DFT results

| Formula | Symmetry | System | Theory | Remark | Result |
|---|---|---|---|---|---|
| rutile germanium dioxide | P42/mnm, #136 | Cd replacing Ge (Cd_{Ge}), charge-state-specific ground-state geometry | HSE06 | the supercell may bias an open shell's anisotropy; not checked against measurements | thermodynamic transition level ε(0/-1) relative to the valence band maximum at a hydrostatic volumetric strain of -1.5% 0.808 eV; thermodynamic transition level ε(0/-1) relative to the valence band maximum at a hydrostatic volumetric strain of +1.5% 0.639 eV; Fermi level above EV at which the stable charge state changes between 0 and -1, with -2% biaxial strain in the (001) plane 0.995 eV; Fermi level above EV at which the stable charge state changes between 0 and -1, with +2% biaxial strain in the (001) plane 0.491 eV; Fermi level above EV at which the stable charge state changes between 0 and -1, at -1% strain under uniaxial stress along [100] 0.763 eV; Fermi level above EV at which the stable charge state changes between 0 and -1, at +1% strain under uniaxial stress along [100] 0.693 eV |
| rutile tin dioxide | - | Sb-vacancy pair (Sb_{Sn}–Vac_{Sn}), charge-state-specific ground-state geometry | HSE06 | the supercell may bias an open shell's anisotropy; not checked against measurements | thermodynamic transition level ε(-2/-3) relative to the valence band maximum at a hydrostatic volumetric strain of -1.5% 2.140 eV; thermodynamic transition level ε(-2/-3) relative to the valence band maximum at a hydrostatic volumetric strain of +1.5% 2.096 eV; Fermi level above EV at which the stable charge state changes between -2 and -3, with -2% biaxial strain in the (001) plane 2.146 eV; Fermi level above EV at which the stable charge state changes between -2 and -3, with +2% biaxial strain in the (001) plane 2.104 eV; defect level E(-2/-3) − Ev in the most stable orientation, uniaxially stressed along [100] to -1% strain 2.131 eV; defect level E(-2/-3) − Ev in the most stable orientation, uniaxially stressed along [100] to +1% strain 2.126 eV |
| wurtzite AlN | P63mc | S on N's site next to interstitial N, in its lowest form at each charge | HSE06 | the pair may not be bound; not checked against measurements | thermodynamic transition level ε(+1/0) relative to the valence band maximum at a hydrostatic volumetric strain of -1.5% 1.447 eV; thermodynamic transition level ε(+1/0) relative to the valence band maximum at a hydrostatic volumetric strain of +1.5% 1.416 eV; Fermi level above EV at which the stable charge state changes between +1 and 0, with +2% biaxial strain in the (001) plane 1.237 eV; defect level E(+1/0) − Ev in the most stable orientation, uniaxially stressed along [100] to -1% strain 1.464 eV; defect level E(+1/0) − Ev in the most stable orientation, uniaxially stressed along [100] to +1% strain 1.406 eV |
| sapphire (alumina) | - | La-Zr pair (La_{Al}–Zr_{Al}), charge-state-specific ground-state geometry | HSE06 | the supercell may bias an open shell's anisotropy; its two charges lie on unlike sites or axes; not checked against measurements | thermodynamic transition level ε(0/-1) relative to the valence band maximum at a hydrostatic volumetric strain of -1.5% 7.100 eV; thermodynamic transition level ε(0/-1) relative to the valence band maximum at a hydrostatic volumetric strain of +1.5% 6.943 eV; Fermi level above EV at which the stable charge state changes between 0 and -1, with -2% biaxial strain in the (001) plane 6.844 eV; Fermi level above EV at which the stable charge state changes between 0 and -1, with +2% biaxial strain in the (001) plane 6.938 eV; defect level E(0/-1) − Ev in the most stable orientation, uniaxially stressed along [100] to -1% strain 6.972 eV; defect level E(0/-1) − Ev in the most stable orientation, uniaxially stressed along [100] to +1% strain 6.959 eV |